DFT results

Formula & Symmetry & System & Functional & Result \\
\hline
Ru$_4$CoIr$_7$ & C2 & - & v2-sregTM & near-Fermi-level density of states (DOS, window half-width ≈ 0.4 eV) 0.964 states/eV per atom \\
AgCu$_5$ & P$\bar{3}$m1 & - & MACE-MPA-0 (machine-learned potential) & cell volume per atom 13.2 Å³/atom \\
Sc4ZrN5 & I4/m & -0.5% biaxial strain in the (100) plane & HSE06 hybrid DFT & cell volume per atom 11.3 Å³/atom \\
Ga$_5$Al$_2$N$_7$ & Imm2 & Imm2 configuration, 48% heteroatomic pairs & PET-OMAD-S (machine-learned potential) & cell volume per atom 11.1 Å³/atom \\
InSc$_2$Al$_4$N$_7$ & R3m & - & PET-MAD-S 1.6 (machine-learned potential) & cell volume per atom 12.2 Å³/atom \\
InGaAlSb$_3$ & Cm & - & DFT (PBEsol) & minimum optical phonon frequency ω$_{min}$ at the Γ point (imaginary modes negative) 44.63 cm⁻¹ \\
Sn$_5$STe$_4$ & R3m & under biaxial strain of +1% in the (11$\bar{2}$0) plane & r2SCAN meta-GGA & strain energy per atom 1.129 meV per atom; average in-plane stress (σ$_{xx}$ + σ$_{yy}$)/2 (tensile > 0) 0.576 GPa \\
Rh$_4$Ru & R$\bar{3}$m & - & PET-OMat-S (machine-learned potential) & ΔH$_f$ 0.01 eV atom⁻¹ \\